DFT results

compound  system  functional  remark  (0/-1) charge transition level above the VBM of monolayer WS2 [eV]  trap depth ε(0/-1) below the monolayer WS2 CBM [eV]  0/-1 CTL referenced to the VBM of amorphous HfO2 [eV]  trap depth below the conduction band of amorphous HfO2, 0/-1 transition [eV]
W_Hf near the amorphous HfO2/WS2 monolayer heterointerface  7-coordinated site (all O) in amorphous HfO2, 2.2 Å away from interface 1  HSE06+D3(BJ)  one site in one model; a metastable level; the defect moves or rebonds away from this site; this method missed its lab check  1.96  0.11  3.23  2.33